Computed values

- K₂AuBi [#63]: r2SCAN+rVV10 effective mass of electrons along the crystallographic c axis 0.18 mₑ, electron mass parallel to the a-axis 0.64 mₑ, electron mass parallel to the b-axis 0.89 mₑ
- C₂₀H₁₈I₄N₄O₂ [#2]: r2SCAN+rVV10 shifted to the HSE06 gap refractive index for 589 nm light polarised at an angle of 14° to the a-axis 0.23, index of refraction at 589 nm along a principal axis tilted 24° from b 1.66, refractive index (589 nm, 35° from c) 2.13
- MnSO₄·5H₂O [#2]: r2SCAN+U+rVV10 electron effective mass in a direction tilted 6 degrees from the perpendicular to the ab plane 0.52 mₑ, electron effective mass perpendicular to that direction 0.50 mₑ
- Cs₄La₃NpS₈ [#166]: r2SCAN+rVV10 site-projected magnetic moment of Np 3.66 μB
- C3H5NS2 [P-1]: r2SCAN+rVV10 shifted to the HSE06 gap refractive index extrapolated to infinite wavelength 1.91, optical dielectric constant 3.64, 589 nm refractive index 1.97, optical birefringence (λ → ∞) 0.442, Δn(589 nm) 0.511, constringence 20
- half-Heusler NbRuSb [#216]: GW (G0W0 from r2SCAN) theoretical smallest direct gap 1.76 eV, Z_VBM 0.75, QP weight at the CBM 0.75, theoretical lowest direct bandgap including spin-orbit interaction 1.67 eV
- SrCa₂Pd₇Pt₂ [#166]: r2SCAN meta-GGA ε2 at 3 eV excluding the intraband (Drude) term 9.9, ε2 at 5 eV excluding the intraband (Drude) term 5.2
- CsPbYCl₆ [#149]: r2SCAN+rVV10 hole eff. mass (ab plane) 6.9 mₑ, hole effective mass along [001] 23 mₑ